First-principles data

CuIrWMo in F222 by DFT-r2SCAN => volume 14.3 Å3/atom
KSeO2F in P21/m, -0.8% uniaxial strain along [100] by DFT-HSE06 => longest Se–neighbour distance in the first coordination sphere 1.634 Å, mean transverse strain ε_trans 0.219 %